{"compound": "amorphous InGaZnO_x (In/Ga/Zn molar ratio 3/1/2)", "system": "O atom (bonded to 2 In and 1 Ga; 3.16 Å from the defect) at an O vacancy (charge 0; the missing O was bonded to 3 In and 1 Zn; nearest metals Zn at 1.6 Å, In at 1.9 Å, In at 2.5 Å, In at 2.9 Å and In at 3.1 Å)", "method": "LAK on r2SCAN geometries", "remark": "such values missed their lab check; a learned potential made the glass; it may ionize in a larger cell", "quadrupole coupling C_Q of ¹⁷O [MHz]": 3.88}